DFT results

Calculations on Al5 Mo1 O9 [P-3] with DFT (r2SCAN) yield an E_f of -3.06 eV per atom.

Calculations on In2 O6 Sn1 Zn1 [Ibca] with DFT (r2SCAN) yield an E_f of -1.78 eV per atom.

Calculations on Bi1 Ni2 Sc5 [P4/mmm] with r2SCAN+rVV10 yield an E_f of -0.44 eV per atom.

Calculations on WC-type ReC with DFT (r2SCAN) yield an E_f of 0.19 eV per atom.

Calculations on As4 B1 Ga3 [I-42m] with DFT (r2SCAN) yield an E_f of -0.29 eV per atom.

With DFT (r2SCAN), we obtain for B6 Ta1 Ti1 V1 [P-6m2] an E_f of -0.86 eV per atom.

With DFT (r2SCAN), we obtain for Ba2 Be1 O7 Si2 [P-421m] an E_f of -3.15 eV per atom.

Calculations on Ge2 Ni9 Si1 [P-3m1] with DFT (r2SCAN) yield an E_f of -0.31 eV per atom.